CrMnLi2F6 in P1, triclinic / r2SCAN+U / 300 K effective density of valence-band states NV 8.3e+20 cm^-3 / ΔE to next VB (same spin) 0.89 eV / energy separation between the spin-up and spin-down valence-band maxima 1.84 eV
ordered HgSe0.5S0.5 in P3m1, trigonal / HSE06 / bandgap calculated with spin–orbit coupling (SOC) 0.00 eV
antiperovskite AlGd3C / r2SCAN / DOS at EF 0.083 per eV per atom
CoCrV4 in P4/mmm, tetragonal / r2SCAN / minimum vanadium–chromium bond distance d_min 2.51 Å / minimum vanadium–cobalt bond distance d_min 2.52 Å
K5TlF8 in I-4 / r2SCAN / minimum thallium–fluorine bond distance d_min 2.26 Å / minimum potassium–fluorine bond distance d_min 2.57 Å
CoCaRbBr5 in C2/c, monoclinic / HSE06 / calculated direct band gap 4.41 eV
C5H8IN3 in P21/c / r2SCAN+rVV10 / E_above_hull 190 meV/atom / cohesive energy 4.40 eV atom⁻¹ / D_calc 2.09 g/cm3 / SOC-corrected formation energy -0.104 eV atom⁻¹
PbOsP2O8 in C2/m, monoclinic / r2SCAN / EFG Vzz (Pb) -19.9 ×10²¹ V/m² / EFG asymmetry parameter η at the Pb site 0.45 / EFG Vzz (P) -3.14 ×10²¹ V/m² / EFG asymmetry parameter η at the P site 0.19
IrPt2 in I4/mmm / r2SCAN / Ir 5d partial density of states at the Fermi level per eV per Ir atom 2.21 / Pt 5d partial density of states at the Fermi level per eV per Pt atom 1.41
CuPt4La2Si3 in P-4m2, tetragonal / r2SCAN / N(EF) including spin-orbit coupling 0.43 per eV per atom / cohesive energy with SOC 5.68 eV atom⁻¹
ScAmSb in P4/nmm, tetragonal / r2SCAN+rVV10 / calculated Eg 0.00 eV
TaI2Cl2 in Immm / r2SCAN+rVV10 / magnitude of the Cl quadrupole coupling constant 10.4 MHz / highest Cl NQR frequency 5.21 MHz
SrMo(BO3)2 in R-3 / r2SCAN+U / magnetization M 0.20 Bohr magnetons per atom
PtCu2O4 in C2/m, monoclinic / r2SCAN / bulk modulus B0 116 GPa
CuPd2Sr2 in C2/c, monoclinic / r2SCAN / interband imaginary permittivity ε″ at 0.5 eV 41 / interband imaginary permittivity ε″ at 0.75 eV 35 / interband imaginary permittivity ε″ at 1 eV 24 / interband imaginary permittivity ε″ at 1.25 eV 18 / interband imaginary permittivity ε″ at 1.5 eV 15 / interband imaginary permittivity ε″ at 2 eV 12
Al9IrSr in P63/mmc, hexagonal / r2SCAN / DOS at EF 0.34 per eV per atom
TaSmNaKO5 in P4/nmm, tetragonal / r2SCAN / O 2p PDOS per atom integrated over occupied states 5.0 / centroid of the occupied O 2p PDOS (E_VBM = 0) -2.02 eV
NiFeAs in P4/nmm, tetragonal / r2SCAN / DOS at EF 0.69 per eV per atom
HfCr3GaSe8 in R3m, rhombohedral / r2SCAN shifted to the HSE06 gap / calculated excess of the optical onset over the energy gap 0.07 eV / direct absorption onset at α = 10 μm⁻¹ 1.78 eV / coefficient of direct absorption for 589 nm light 17 per μm / ideal solar cell efficiency for a 0.5 μm thick absorber with direct absorption only 27.5 %
Al5Ir2 in Cccm, orthorhombic / r2SCAN / ρλ figure of merit along the worst transport axis 39.3 ×10⁻¹⁶ Ω m²
In3Ir2 in Immm, orthorhombic / r2SCAN / ρλ figure of merit along the worst transport axis 18.8 ×10⁻¹⁶ Ω m²
VRh5Ga4 in Cmmm / r2SCAN / V 3d partial density of states at the Fermi level per eV per V atom 1.37 / Rh 4d partial density of states at the Fermi level per eV per Rh atom 0.40 / Ga 4s partial density of states at the Fermi level per eV per Ga atom 0.045 / Ga 4p partial density of states at the Fermi level per eV per Ga atom 0.11
MoCrSr2O6 in C2/m, monoclinic / r2SCAN+U / mean Sr Bader volume 15.5 Å³ / mean Cr Bader volume 7.3 Å³ / mean Mo Bader volume 9.0 Å³ / mean O Bader volume 12.2 Å³
Ca3Sr2Ba in P4/mmm, tetragonal / r2SCAN / volume 51.1 Å3/atom